DFT results

At the DFT-r2SCAN level, URh2Ge2 in P4/nmm shows a ρ_calc of 10.98 g/cm3, a formation energy with respect to competing phases of -26 meV/atom, a cohesive energy (E_coh) of 5.53 eV per atom and a DOS at EF of 0.79 per eV per atom.

According to DFT-r2SCAN, Y₂Ir₅P₂ in R3̄m, No. 166 has a ρ_calc of 13.36 g/cm3, a cohesive energy (E_coh) of 6.48 eV per atom and a DOS at EF of 0.406 per eV per atom.

According to r²SCAN+U, BaMoO₃ in P4/mmm, No. 123 has a ρ_calc of 6.86 g/cm3 and a formation energy with respect to competing phases of -55 meV/atom. In the lab, BaMoO3 (cubic perovskite, Pm-3m) shows a density of 7.08 g/cm³ (theoretical density).

At the DFT-r2SCAN level, CsAgF2 in P4/mmm shows a ρ_calc of 4.68 g/cm3 and a cohesive energy (E_coh) of 3.30 eV per atom.

At the DFT-PBE level, NiBeB in F-43m shows a ρ_calc of 4.94 g/cm3, a formation energy with respect to competing phases of 212 meV/atom, a cohesive energy (E_coh) of 5.01 eV per atom and a DOS at EF of 0.46 per eV per atom.

At the vdW-DF-cx level, NaTaNbSe4 in P3m1 shows a ρ_calc of 6.74 g/cm3, a formation energy with respect to competing phases of 52 meV/atom and a DOS at EF of 0.51 per eV per atom.

According to DFT-r2SCAN, GdLuGa₂Al₄ in P4/mmm, No. 123 has a ρ_calc of 6.49 g/cm3, a formation energy with respect to competing phases of 54 meV/atom, a cohesive energy (E_coh) of 4.00 eV per atom and a DOS at EF of 0.30 per eV per atom.

According to DFT-PBE, Rb₂MgSiO₄ in Pc, No. 7 has a ρ_calc of 3.59 g/cm3, a formation energy with respect to competing phases of -17 meV/atom and a cohesive energy (E_coh) of 4.91 eV per atom.

According to DFT-r2SCAN, Gd2Co7 in R-3m has a ρ_calc of 9.24 g/cm3, a formation energy with respect to competing phases of 2 meV/atom, a cohesive energy (E_coh) of 4.65 eV per atom and a DOS at EF of 0.97 per eV per atom.

At the r²SCAN+rVV10 level, Ba(N₃)₂ in P2₁/m, No. 11 shows a ρ_calc of 3.31 g/cm3, a formation energy with respect to competing phases of 53 meV/atom and a cohesive energy (E_coh) of 4.72 eV per atom. In experiments on it, the density is 3.22 g/cm³.

According to DFT-PBE, ZrBr in P3̄m1, No. 164 has a ρ_calc of 5.12 g/cm3, a formation energy with respect to competing phases of 67 meV/atom, a cohesive energy (E_coh) of 4.74 eV per atom and a DOS at EF of 0.76 per eV per atom.

According to DFT-r2SCAN, YNiSi in P6̄m2, No. 187 has a ρ_calc of 5.35 g/cm3, a cohesive energy (E_coh) of 5.29 eV per atom and a DOS at EF of 0.87 per eV per atom.